Calculated properties

- IrSe2F (space group R3m): r2SCAN+rVV10 m_e* in the ab plane 1.0 m_0, electron effective mass along c 18 m_0
- InBa2AsS5 (space group Cmc2_1, #36): r2SCAN+rVV10 effective mass of electrons along the crystallographic a axis 0.31 m_0, m_e* along b 5.0 m_0, electron effective mass along c 5.0 m_0
- BaGe4O9 (space group P321, #150): DFT-r2SCAN m_e* in the ab plane 0.40 m_0, electron effective mass along c 0.38 m_0
- CaCs2Cl4 (space group I4/mmm, #139): r2SCAN+rVV10 m_e* in the ab plane 0.43 m_0, electron effective mass along c 0.50 m_0
- MnBiRbTe3 (space group P2_1/m, #11): r2SCAN+rVV10 m_e* along b 0.28 m_0, effective mass of electrons in the [101] direction 0.60 m_0, electron effective mass m_e* at 2° to [10−1] 14 m_0
- SnTlCl3 (space group R-3, #148): r2SCAN+rVV10 m_e* in the ab plane 1.4 m_0, electron effective mass along c 0.83 m_0
- CuKF6 (space group R-3m, #166): DFT-r2SCAN m_e* in the ab plane 2.7 m_0, electron effective mass along c 14 m_0
- Bi2Ba3 (space group R-3c, #167): r2SCAN+rVV10 m_e* in the ab plane 0.25 m_0, electron effective mass along c 0.16 m_0
- Ca2CdO3 (space group Immm): DFT-r2SCAN effective mass of electrons along the crystallographic a axis 0.36 m_0, electron effective mass along c 0.36 m_0, m_e* along b 0.40 m_0
- Rb2SHBr (space group P2_1/m, #11): r2SCAN+rVV10 effective electron mass at 17° to the a direction 0.39 m_0, m_e* along b 0.40 m_0, electron effective mass along a direction 17° from the reciprocal axis c* 0.41 m_0
- K10Be4O9 (space group P-1): DFT-r2SCAN electron effective mass m* along a direction tilted 18° from the reciprocal axis b* 0.45 m_0, electron effective mass m_e* at 15° to [10−1] 0.48 m_0, electron effective mass m_e* at 29° to [1−10] 0.51 m_0
- Ca2LiIO6 (space group R-3, #148): DFT-r2SCAN m_e* in the ab plane 1.2 m_0, electron effective mass along c 0.69 m_0